DFT results

Q: What does ωB97M-V//ωB97X-D3(BJ) give for gaseous Pt(PF3) (name: (trifluorophosphine)platinum)?
A: The Pt 6s character of the excess-electron orbital in the relaxed anion is 51 %, the P 3s character of the excess-electron orbital in the relaxed anion is 16 %, the Pt 5d character of the excess-electron orbital in the relaxed anion is 7 %, the portion of the geometry-optimised anion's extra-electron orbital falling outside the shells occupied in the free atoms is 21 % and the rms radius of the anion orbital holding the extra electron after geometry relaxation is 2.1 Å.

Task: estimate the ωB97M-V//ωB97X-D3(BJ) result for gaseous PtOCl (name: chlorooxoplatinum).
Answer: Pt 6s character of the excess-electron orbital in the relaxed anion 45 %, Pt 5d character of the excess-electron orbital in the relaxed anion 40 %, O 2p character of the excess-electron orbital in the relaxed anion 13 % and rms radius of the anion orbital holding the extra electron after geometry relaxation 1.5 Å